Computed values

Sr3Ba3As4P2 [P-62m, #189] by r2SCAN+rVV10 -> m_h (∥ ab) 1.1 m0, hole mass parallel to the c-axis 0.49 m0
ordered TlBr0.8Cl0.2 [Immm, #71] by r2SCAN+rVV10 -> hole mass along the b-axis 0.41 m0, a-axis hole effective mass 0.44 m0, hole mass parallel to the c-axis 0.48 m0
La6PuO12 [R-3] by DFT (r2SCAN) -> m_h (∥ ab) 36 m0, hole mass parallel to the c-axis 23 m0
C10H12BrNO2 [P21, #4] by r2SCAN+rVV10 -> a-axis hole effective mass 4.3 m0